{"formula": "monoclinic HfO2", "sg": "P21/c", "case": "C on O's site next to W on Hf's site, charge -1, spin 1/2, on the O site with 4 Hf at a mean 2.20 Å, about C1 symmetry, nucleus: W with 1 C at 1.85 Å and 6 O at 2.00 to 2.71 Å, part of the defect and with the most spin", "xc": "HSE06", "remark": "transition-metal guests' couplings missed their lab check; much of the isotropic part may be the PAW potential's error; the PAW potential made test molecules' isotropic parts too large; the orbital term is left out, and may be large; the isotropic part lacks core polarization; in a test radical the isotropic part was over 25% off the all-electron value", "¹⁸³W hyperfine tensor principal value of smallest magnitude [MHz]": -176, "¹⁸³W hyperfine tensor principal value of intermediate magnitude [MHz]": -181, "tungsten-183 hyperfine interaction tensor eigenvalue of greatest magnitude [MHz]": -281}
{"formula": "Ru in place of Al at the NiAl(110) / 3C-SiC(111) (Si-terminated) coincidence interface", "case": "one solute atom per 1.16 nm², matched at 10:14 surface cells, rotated by 10.9°, SiC strained by 1.4% and -0.6%", "xc": "r2SCAN", "remark": "not checked against measurements; an idealized interface, with no sites tried inside the SiC; includes a transfer of charge that parted faces wouldn't have", "solute energy on the SiC fracture surface minus that on a substitutional site in bulk NiAl [eV]": 0.63}
{"formula": "unpassivated Si(100) reconstructed into asymmetric dimers with p(2×2) periodicity", "case": "band of the antisymmetric C-H stretch of CH3 bonded to N (mixed with the C-H stretch of CH3 bonded to N; the lower in wavenumber of 2 such; 2 modes per cell) at the reacting site after the step HfCp(NMe2)3 → Hf(C5H5)(NMe2)2* + NMe2*, 1.2 nm² cell", "xc": "PBEsol", "remark": "not checked against measurements; the product may have lower forms", "IR intensity per cell from the dynamic dipole normal to the surface [km/mol]": 6.1}
{"formula": "F⁻-mediated splitting of Si(OH)2F-OSiH3 (SiO2 model cluster) at its Si–O bond under aqueous conditions", "case": "4 further explicit waters, etchant at 1 mol/L, associative path", "xc": "ωB97M-V/SMD//B3LYP-D4", "remark": "this method missed its lab check", "gas-phase electronic contribution to the activation free energy at 25 °C [kJ mol⁻¹]": 76.2, "continuum solvation correction ΔΔG_solv to the free-energy barrier at 25 °C [kJ mol⁻¹]": -6.2, "ΔZPE term of the free-energy barrier ΔG‡ at 25 °C [kJ mol⁻¹]": -8.7, "thermal enthalpy part of the Gibbs energy barrier at 25 °C [kJ mol⁻¹]": -1.3, "contribution of the entropy of activation to ΔG‡ at 25 °C (−TΔS‡) [kJ mol⁻¹]": 2.1}
{"formula": "rutile GeO2", "case": "substitutional tungsten impurity at the germanium site (W_Ge), charge +2", "xc": "r2SCAN", "off-centre shift of tungsten relative to the lattice site [angstrom]": 0.00}
{"formula": "hydroxylated (111)-oriented slab of bixbyite In2O3 with 3.4 bridged OH groups per nm²", "case": "C atom (in C5HF6O2; bonded to 3 F and C; C-F 1.33 to 1.37 Å, C-C 1.54 Å) of reacted hexafluoroacetylacetone (enol) (split into C5HF6O2 (on In) and H (on O)), coverage 0.56 per nm²", "xc": "r2SCAN+rVV10", "remark": "other products may be lower", "vertical offset Δz from the highest non-H atom of the pre-adsorption surface [angstrom]": 1.6}
{"formula": "amorphous oxide of Ga and Zn in the atomic ratio 1:1", "case": "O atom (bonded to 2 Ga and 1 Zn; 3.58 Å from the defect) at an O vacancy (charge +2; the missing O was bonded to 2 Ga and 1 Zn; nearest metals Ga at 1.6 Å, Ga at 2.0 Å, Zn at 2.0 Å, Zn at 3.0 Å and Zn at 3.4 Å)", "xc": "r2SCAN", "remark": "not checked against measurements; a learned potential made the glass; includes a lasting rearrangement of the glass; without the cell's charged background, about 0.2 eV higher per unit of positive charge; with the core hole its sign may differ", "initial-state ΔBE(O 1s) vs. the O mean in the defect-free film [eV]": 0.05, "defect-induced initial-state shift in the O 1s binding energy of the same atom [eV]": 0.02}
{"formula": "amorphous 5:1:3 indium-gallium-zinc oxide", "case": "O atom (bonded to 4 In and 1 Zn at 2.14 to 2.51 Å), defect-free, quenched sample 6", "xc": "r2SCAN with semicore states", "remark": "such values missed their lab check; a learned potential made the glass", "¹⁷O quadrupole coupling constant (C_Q) [MHz]": 3.16}
{"formula": "inward diffusion of N at the stepped Mo(321) surface", "case": "the most weakly bound atom of an adsorbed layer of 5.4 N atoms/nm² (3 per cell), with the others left on the surface, from its most stable site on the surface to that up to 2.15 Å deep", "xc": "r2SCAN+rVV10 on rescaled rev-vdW-DF2 geometries", "remark": "not checked against measurements; a whole plane shifted sideways, so it may depend on the slab's size; the highest saddle may be that of a move along the surface; the saddle leads to a state with another adatom moved", "overall activation barrier E_a (not ZPE-corrected) [eV]": 1.95}
{"formula": "amorphous 3:1:1 indium-gallium-zinc oxide", "case": "O atom (bonded to 3 In; 3.88 Å from the defect) at an O vacancy (charge 0; the missing O was bonded to 2 In and 2 Zn; nearest metals Zn at 1.5 Å, In at 1.9 Å, In at 2.3 Å, Zn at 2.3 Å and Zn at 3.5 Å)", "xc": "r2SCAN", "remark": "such values missed their lab check; a learned potential made the glass; it may ionize in a larger cell", "¹⁷O quadrupole coupling constant (C_Q) [MHz]": 3.89, "electric field gradient asymmetry parameter": 0.38}
{"formula": "a shorted capacitor of polar (Pca21) ZrO2 (111) between Ru(0001) electrodes", "case": "6 cation planes thick, hcp Ru strained to fit the film, abrupt single-domain model, polarization counted from cubic fluorite, with 1 O removed for each outermost cation at its top interface, at the top electrode", "xc": "r2SCAN+rVV10", "remark": "this method missed its lab check; includes any change in the interface's bonding", "ΔΦ_B for electrons (P away from electrode − P toward electrode) [eV]": 0.22, "effective electrode screening length (λ_eff) [angstrom]": 0.030}
{"formula": "beta-N4Si3", "case": "defect pair of a substitutional germanium impurity at the silicon site and a substitutional carbon impurity at the silicon site (Ge_Si–C_Si), charge -1, spin 1/2, about C1 symmetry, nucleus: N with 1 C at 1.44 Å and 2 Si at 1.75 to 1.76 Å, 1.44 Å from the atom with the most spin", "xc": "PBEsol on HSE06 geometries", "¹⁴N isotropic hyperfine coupling constant [MHz]": -3.04, "dipolar hyperfine coupling T of ¹⁴N (A∥ = A_iso + 2T) [MHz]": 2.99, "¹⁴N quadrupole coupling constant e²qQ/h [MHz]": -3.05, "net spin within the atom's Voronoi cell [electrons]": 0.066}
{"formula": "4H-CSi", "sg": "#186", "case": "defect pair of a substitutional fluorine impurity at the carbon site and a substitutional beryllium impurity at the silicon site (F_C–Be_Si), 4H polytype, charge +1, on the C site with 4 Si at 1.89 Å and the Si site with 4 C at 1.89 to 1.90 Å, atom: Be with 3 C at 1.79 to 1.80 Å, part of the defect", "xc": "HSE06 ΔSCF on r2SCAN geometries", "remark": "such values missed their lab check, which had only other elements", "ΔE_B(Be 1s) relative to Be_Si (q = -2) [eV]": 1.82}
{"formula": "gaseous Hf(NMe2)2(OH)2", "case": "name: bis(dimethylamido)dihydroxohafnium", "xc": "G0W0@ωB97X-D3(BJ)//ωB97X-D3(BJ)", "remark": "not checked against measurements", "binding energy of the occupied level numbered 13 from the HOMO, degenerate sets counted once [eV]": 16.2, "binding energy of the occupied level numbered 14 from the HOMO, degenerate sets counted once [eV]": 16.7, "binding energy of the occupied level numbered 15 from the HOMO, degenerate sets counted once [eV]": 19.6, "binding energy of the occupied level numbered 16 from the HOMO, degenerate sets counted once [eV]": 22.6, "binding energy of the occupied level numbered 17 from the HOMO, degenerate sets counted once [eV]": 26.8, "binding energy of the occupied level numbered 18 from the HOMO, degenerate sets counted once [eV]": 29.7}
{"formula": "wurtzite GaN", "case": "defect pair of a substitutional manganese impurity at the gallium site and a substitutional aluminum impurity at the gallium site (Mn_Ga–Al_Ga), charge -1, spin 5/2, about C1 symmetry, nucleus: Al with 4 N at 1.85 to 1.91 Å, part of the defect, 3.18 Å from the atom with the most spin", "xc": "HSE06", "remark": "the isotropic part lacks core polarization", "aluminum-27 A-tensor principal value closest to zero [MHz]": 1.72, "intermediate-magnitude principal component of A(²⁷Al) [MHz]": 2.01, "largest-magnitude principal component of A(²⁷Al) [MHz]": 3.57}
{"formula": "antipolar orthorhombic (Pbca) ZrO2 with Mg on 6.25% of the cation sites and Mo on 6.25% of the cation sites", "case": "stress-free, one quasi-random Zr28Mg2Mo2O64 cell", "xc": "r2SCAN+rVV10", "cell volume per cation [Å3]": 33.24}
{"formula": "luzonite-type AlAs4Ga3", "case": "interstitial chromium (Cr_i), an ordered alloy", "xc": "HSE06", "remark": "a lower state may be missing; less sure for a partly filled d or f shell; a charge may not be stable; this method missed its lab check", "(+2/+1) defect level above the top of the valence band [eV]": 0.02, "(+2/+1) defect level below the bottom of the conduction band [eV]": 1.66}
{"formula": "single Co interstitial in densified amorphous SiO2", "case": "charge +2, Fermi level at mid-gap, mean over cells' lowest sites", "xc": "PBEsol on r2SCAN geometries", "remark": "not checked against measurements; the glass is a bond-switching model", "dissolution energy relative to bulk Co [eV]": 4.45, "solution energy relative to an isolated Co atom [eV]": -1.37}
{"formula": "freestanding ZrO2 membrane with (001) faces and 6 cation layers, derived from the monoclinic P21/c polymorph", "case": "2×1 cell, bare, doped with 2 Y for Zr and 1 O vacancy per 54 Å² cell, dopants in the outermost cation layer", "xc": "PBEsol on r2SCAN+rVV10 geometries", "remark": "not checked against measurements", "dissolution energy of bixbyite Y2O3 with displaced host cations forming monoclinic ZrO2 [eV per Y]": -0.066, "E_vac offset change vs. undoped film (dopant-side face − far face) [eV]": -1.11}
{"formula": "bare rutile-phase TiO2 (110) substrate", "case": "N atom (in H3N2; bonded to H and N, and to Ti of the surface; accepting an H bond from O) of the adsorbed product of the step N2H4 → NHNH2* + H* (N2H4 dissociates at a bond to H), coverage 0.87 per nm²", "xc": "PBEsol ΔSCF on r2SCAN+rVV10 geometries", "remark": "the product may have lower forms", "N 1s core ionization energy (relative to the vacuum level of the surface with no adsorbate, calibrated using one experimental peak) [eV]": 404.36}
{"formula": "bare TiN(100) + 16.8 Cl/nm²", "case": "recoil ejection of TiCl3 from the surface, kick along the outward normal to the group TiCl3 as a whole, which has 3 Ti-Cl bonds to the surface and whose Ti lies 1.69 Å below the highest atom, 0.71 nm² cell at 0 K", "xc": "PBEsol on r2SCAN geometries", "remark": "not checked against measurements", "frozen-fragment dissociation energy for loss of neutral TiCl3 [eV]": 3.08}
{"formula": "V_O near the GeO2/Ge(111) interface", "case": "2.3 Å into the amorphous GeO2 from interface 1, at a site bonded to 2 Ge", "xc": "TASK", "remark": "one site in one model; the same calculation in HSE06 missed its lab check", "effective U for charge state +1 [eV]": -0.77}
{"formula": "near-interface oxygen interstitial in SiO2/4H-SiC(11-20)", "case": "0.0 Å into the amorphous SiO2 from interface 1, bonded to 3 Si at charge +2, bonded to 2 Si at charge -2", "xc": "HISS", "remark": "one site in one model; the defect moves or rebonds away from this site; the same calculation in HSE06 missed its lab check", "trap energy E_T − E_V for the 0/-2 transition, with E_V of 4H-SiC [eV]": 3.18}
{"formula": "gas-phase dissociative electron attachment e⁻ + As(NH2)(OtBu)2 → As(NH2)(OtBu) + OtBu⁻", "xc": "B2GP-PLYP-D3(BJ)//ωB97X-D3(BJ)", "remark": "not checked against measurements", "thermochemical threshold at 0 K [eV]": 1.50}